{"compound": "Cs3Bi3S3TeSe2", "space_group": "Cm, monoclinic", "method": "TASK", "conduction-band effective mass [m_e]": 0.27}
{"compound": "BaCdTiSe4", "space_group": "P21/m, monoclinic", "method": "DFT-r2SCAN", "remark": "doubtful", "conduction-band effective mass [m_e]": 1.67}
{"compound": "Zr2Pt3Se10", "space_group": "C2/m, monoclinic", "system": "isolated sheet, 2 layers", "method": "DFT (LDA)", "remark": "doubtful", "conduction-band effective mass [m_e]": 0.60}
{"compound": "Mg2Al2Se3Te2", "space_group": "P-3m1", "system": "sheet, 1 layer", "method": "DFT (LDA)", "conduction-band effective mass [m_e]": 0.26}
{"compound": "Os2SiGe", "space_group": "P21", "method": "DFT-PBEsol", "remark": "doubtful", "conduction-band effective mass [m_e]": 1.39}
{"compound": "Ag2Al2STe3", "space_group": "C2", "method": "DFT (LDA)", "conduction-band effective mass [m_e]": 0.15}
{"compound": "In2SeS", "space_group": "P63mc, hexagonal", "system": "isolated sheet, 1 layer", "method": "r²SCAN+D3(BJ)", "conduction-band effective mass [m_e]": 0.23}
{"compound": "Al2GeTe", "space_group": "I-42d, tetragonal", "method": "MS-PBEl", "remark": "doubtful", "conduction-band effective mass [m_e]": 0.33}
{"compound": "Ba4Si2Te7S", "space_group": "Pm, monoclinic", "method": "DFT-PBEsol", "conduction-band effective mass [m_e]": 0.47}
{"compound": "RbCdSbBr3Cl3", "space_group": "P1, triclinic", "method": "DFT-r2SCAN", "conduction-band effective mass [m_e]": 1.13}
{"compound": "Zn3SiGe2C3S3", "space_group": "P31m, trigonal", "method": "DFT (LDA)", "conduction-band effective mass [m_e]": 0.35}
{"compound": "YAgS2", "space_group": "C2/m, monoclinic", "method": "DFT (LDA)", "conduction-band effective mass [m_e]": 0.90}